Computed values

compound & symmetry & method & formation energy per atom [eV atom⁻¹] \\
\hline
Sc₁₂Cu₅Bi & #71 & r2SCAN & -0.24 \\